Computed values

Crystal & System & Theory & Remark & Result \\
\hline
α-cristobalite SiO2(101) with 4.9 single silanols per nm² & reaction Si-O-H* + SiH3(NiPr2) → Si-O-SiH3* + HNiPr2 (next cycle's ligand exchange; following O-H* + SiCl4 → O-SiCl3* + HCl and then O-SiCl3* + H2O → O-SiCl2(OH)* + HCl and then O-SiCl2(OH)* + H2O → O-SiCl(OH)2* + HCl and then O-SiCl(OH)2* + H2O → O-Si(OH)3* + HCl; the grafted Si is bonded to one O of the surface), 1.63 nm² cell & rev-vdW-DF2//r²SCAN+rVV10 & r2SCAN+rVV10 missed its lab check on barriers; a higher saddle may lie on the way; a lower path may exist; the by-product is still bonded; the saddle covers only part of the step & ΔE‡_rev (adsorbed products → TS) 0.11 eV \\
(0001) surface of β-Si$_{3}$N$_{4}$ with 6.0 NH$_{2}$ nm⁻² and 6.0 NH nm⁻² & etch step (*N)2(*NH)Si(NH2) + HCl(g) → (*N)2(*NH)SiCl + NH3(g) (HCl replacing NH2), 1.50 nm² slab cell & r²SCAN+rVV10 & this method missed its lab check on barriers; a higher saddle may lie on the way; the saddle covers only a later part of the step; the saddle covers only part of the step & barrier for the reverse step, starting from the adsorbed products 1.50 eV \\
Ge(110) surface with its remaining dangling bonds terminated by H & reaction SiCl3* + H* → SiCl2* + HCl(g) (elimination from an adsorbed fragment; the group's Cl leaves with the other site's H) at two bonded surface atoms (Ge-SiCl3 and Ge-H), in-plane supercell area 1.36 nm² & HSE06-D3(BJ)//r²SCAN+rVV10 & not checked against measurements; a state with two lone dangling bonds may have a lower, spin-polarized form; other bonds change too & ΔE‡_rev (adsorbed products) 0.47 eV \\